[r2SCAN meta-GGA] LiC2O2 (C2/m), biaxial ε∥ = +1%, (010) plane (remark: without LO-TO splitting): highest Γ-point phonon frequency = 1844 cm⁻¹
[SevenNet-0+D3(BJ) (machine-learned potential)] PtHfS4 (P-3m1), biaxial ε∥ = +1%, (0001) plane (remark: without LO-TO splitting): highest Γ-point phonon frequency = 341 cm⁻¹
[PET-MAD-S 1.6 (machine-learned potential)] CaHN (Pnma) (remark: without LO-TO splitting): highest Γ-point phonon frequency = 3379 cm⁻¹
[r2SCAN meta-GGA] Sc2Se3 (Immm) (remark: without LO-TO splitting): highest Γ-point phonon frequency = 279 cm⁻¹